[r2SCAN+rVV10] OsPBr (#14): net magnetic moment μ = 0.00 μ_B/atom
[r²SCAN] Tl3AsSe3 (#160): density = 7.28 g/cc, energy above the lowest-energy combination of other phases = 7 meV per atom, cohesive energy (E_coh) = 2.77 eV/atom [observed: density 7.83 g/cm³]